At the HSE06 on r2SCAN geometries level, an O atom (bonded to 3 In and 1 Zn; 3.69 Å from the defect) at an O vacancy with one H 3.6 Å away (charge -1; as H on metal; the missing O was bonded to 2 In and 1 Zn; the metals nearest to the vacant site are In at 1.6 Å, In at 2.1 Å, In at 2.2 Å, Zn at 2.6 Å and Zn at 3.1 Å) in amorphous multicomponent oxide with In, Ga and Zn cations in a mole ratio of 3:1:1 (remark: such values missed their lab check; a learned potential made the glass; it may ionize in a larger cell; metals trap two of the electrons, and in HSE06 such forms are almost never as stable as charge +1) shows a quadrupole coupling C_Q of ¹⁷O of 3.22 MHz.

According to HSE06 on r2SCAN geometries, a Ga atom (neighbours O at 1.86, 1.87 and 1.93 Å; H at 1.53 Å; nearest metal Ga at 2.81 Å; 1.53 Å from the defect) at interstitial H (charge -1; as H on metal; nearest metals Ga at 1.5 Å, Zn at 2.2 Å, Ga at 2.7 Å, Ga at 3.0 Å and Ga at 3.3 Å) in amorphous Ga-Zn oxide (Ga:Zn = 5:1) (remark: such values missed their lab check; a learned potential made the glass; usually not the lowest form at this charge; includes a lasting rearrangement of the glass) has a quadrupole coupling C_Q of ⁷¹Ga of -32.9 MHz and a field-gradient asymmetry η of 0.70.

According to HSE06 (relaxed in HSE06), the N dopant at the O site of amorphous In-Zn-O with cation ratio In:Zn = 1:2 (O site, original bond lengths Zn–O 1.94 Å, In–O 2.17 Å, In–O 2.17 Å, Zn–O 2.32 Å) (remark: a learned potential made the glass; not checked against measurements, and a related check on crystals missed; the RPA puts such levels lower in energy; one site in one model; includes a lasting rearrangement of the glass) has a transition level below conduction band (+1/-1) of 0.68 eV.

At the RPBE//rev-vdW-DF2 level, the reaction Ir(CH2CHCH2)* + O* → Ir(CH2CHCH)* + OH* on Ir(100) (remark: this method puts whole depositions too far uphill) shows a reaction energy (each species adsorbed separately) of -0.32 eV.

At the r2SCAN on HSE06 geometries level, the (P_Si–B_Si) defect complex in hafnon (HfSiO4) (charge -1, spin 1/2, about C1 symmetry, nucleus: Si with 4 O at 1.62 to 1.63 Å, 5.49 Å from the atom with the most spin) (remark: this charge is never the stable one; the isotropic part lacks core polarization) shows an isotropic ²⁹Si hyperfine coupling a of -1.86 MHz and an axial ²⁹Si hyperfine coupling b (A∥ = a + 2b) of -0.22 MHz.

At the transition-state theory on r2SCAN+rVV10 level, a zirconium adatom on copper (110) (remark: this method missed its lab check on barriers; the adatom is metastable, as it's lower once it enters or rearranges the surface) shows a rate per path of hopping in the second easiest direction (25 °C) of 5.4e-19 s⁻¹, a rate per path of hopping in the second easiest direction (100 °C) of 8.3e-13 s⁻¹, a rate per path of hopping in the second easiest direction (250 °C) of 9.4e-06 s⁻¹ and a rate per path of hopping in the second easiest direction (400 °C) of 0.076 s⁻¹.

At the binary-encounter-Bethe (BEB) theory on G0W0 levels//ωB97X-D3(BJ) level, gaseous AlH(NH2)2 (name: diamidohydridoaluminium) (remark: this method missed its lab check) shows a peak total electron-impact ionization cross section of 9.08 Å².

According to DD-r2SCAN, the (Ga_Si–Al_Si) defect complex in diamond cubic Si in #227 (net spin moment: 0 μB for charge 0, 1 μB for charge -1) (remark: such barriers missed their lab check, and real ones can be far lower) has a Marcus capture barrier (electron capture at charge 0) of 0.35 eV and a Marcus capture barrier (hole capture at charge -1) of 0.04 eV.

According to G0W0@ωB97X-D3(BJ)//ωB97X-D3(BJ), gaseous IF2 (name: iodine difluoride) (remark: not checked against measurements) has a binding energy of occupied level 7 (counted from the highest, with levels of like energy grouped) of 14.9 eV, a binding energy of occupied level 8 (counted from the highest, with levels of like energy grouped) of 14.9 eV, a binding energy of occupied level 9 (counted from the highest, with levels of like energy grouped) of 15.5 eV, a binding energy of occupied level 10 (counted from the highest, with levels of like energy grouped) of 15.9 eV, a binding energy of occupied level 11 (counted from the highest, with levels of like energy grouped) of 17.3 eV and a binding energy of occupied level 12 (counted from the highest, with levels of like energy grouped) of 23.1 eV.

According to r2SCAN+rVV10, the reaction Al-O + HBr → Al-Br + H-O of one molecule with one Al-O bond in Al3O3N (amorphous) (at one 1.76 Å bond picked as typical, with the attacked Al bonded to 2 O and 2 N, and the leaving O to 3 Al at angles of 93° and 137° to the bond, at the transition state) (remark: a learned potential made the glass; other bonds change too; the attacked bond doesn't fully break) has an imaginary wavenumber with the rest of the glass held still of 643 cm-1, a distance from the attacked Al to the leaving O of 1.82 Å, a distance from the attacked Al to the molecule's Br of 2.80 Å, a distance from the molecule's Br to the transferred H of 1.50 Å and a distance from the leaving O to the transferred H of 1.54 Å.

At the harmonic transition-state theory on optB88-vdW//rev-vdW-DF2 level, MoI4* → MoI3* + I* on Mo(110) already carrying 23.2 × 10¹⁴ B adatoms/cm² (simulation cell of 1.12 nm² in the surface plane) (remark: the same calculation in rev-vdW-DF2 missed its lab check on clean surfaces' barriers; the saddle is mainly another motion than the bond's breaking; may be too fast, as any rise to the separated fragments isn't counted) shows a log10 of the forward rate constant in s⁻¹ (200 °C) of 11.2, a log10 of the forward rate constant in s⁻¹ (300 °C) of 11.4, a log10 of the forward rate constant in s⁻¹ (400 °C) of 11.5 and a log10 of the reaction probability per collision from the gas (300 °C) of 0.0.

At the PBEsol ΔSCF on r2SCAN+rVV10 geometries level, a Ti atom (in Cl3Ti; bonded to 3 Cl, and to 2 O of the surface) of the adsorbed product of the step TiCl4 → TiCl3* + Cl* on W(110), with half a layer of O in threefold hollows (2×1) (coverage 0.88 per nm²) (remark: not checked against measurements; the product may have lower forms; less sure for a transition metal in a compound) shows a core-level Ti 2p3/2 binding-energy shift (relative to Ti bonded to 4 Cl in gaseous TiCl4, after adding the adsorbate-free surface's work function) of -3.98 eV.

At the r2SCAN+rVV10 level, single Sc atom on S-deficient freestanding monolayer 1T-HfS2, with a closest pair of S atoms removed from the top and bottom surfaces (at the site where it adsorbs) (remark: this method missed its lab check) shows a distance from the sheet's mid-plane of 2.57 Å.

At the rev-vdW-DF2//r2SCAN+rVV10 level, the removal of one surface atom as ZnF2(g) on HF/a-InGaZnO4 (coverage 3.4 nm⁻², clean starting surface) (lateral cell area of 1.16 nm²) (remark: not checked against measurements; a rebuilt layer, which a real surface needn't reach; an upper bound; one patch of a glass that a learned potential made) shows a removal energy (at the easiest site found, with any ligands taken from the surface) of 3.58 eV.

According to DFT-r2SCAN, a Ga atom (with a share of the trapped electrons; neighbours O at 1.88, 1.93 and 2.01 Å; nearest metal Zn at 2.54 Å; 1.52 Å from the defect) at an O vacancy (charge 0; the missing O was bonded to 1 In, 2 Ga and 1 Zn; nearest metals Ga at 1.5 Å, Zn at 1.8 Å, In at 2.3 Å, Ga at 2.8 Å and Zn at 3.1 Å) in amorphous multicomponent oxide with In, Ga and Zn cations in a mole ratio of 1:4:1 (remark: such values missed their lab check; a learned potential made the glass) has a quadrupole coupling C_Q of ⁷¹Ga of -26.4 MHz and a field-gradient asymmetry η of 0.48.

At the DFT-r2SCAN level, an O atom (bonded to 1 In and 2 Ga; 3.77 Å from the defect) at interstitial H (charge -1; as a hydroxyl; nearest metals Ga at 2.3 Å, In at 2.6 Å, In at 2.8 Å, Ga at 3.0 Å and In at 3.3 Å) in a-In-Ga-O (cation ratio In:Ga = 3:1) (remark: not checked against measurements; a learned potential made the glass; the structure isn't a minimum in HSE06; it may ionize in a larger cell; metals trap two of the electrons, and in HSE06 such forms are almost never as stable as charge +1; includes a lasting rearrangement of the glass; without the cell's charged background, about 0.2 eV higher per unit of positive charge; with the core hole its sign may differ) shows an initial-state O 1s binding-energy shift (relative to its element's mean in the defect-free film) of 0.12 eV and an initial-state O 1s binding-energy shift (relative to the same atom without the defect) of 0.02 eV.